4H-carborundum, substitutional S on the C site, 4H polytype, charge +1, spin 1/2, on the hexagonal site of C, about Cs symmetry, nucleus: S with 4 Si at 2.18 to 2.31 Å, part of the defect, 2.31 Å from the atom with the most spin by HSE06 => ³³S quadrupolar coupling constant CQ 5.24 MHz, η 0.29, Voronoi spin population of the atom 0.025 electrons, net s-electron spin within the atom's projector augmented-wave sphere 0.009 electrons, p contribution to the site's PAW-sphere spin magnetisation 0.007 electrons, d-projected spin magnetization within the atom's PAW sphere 0.002 electrons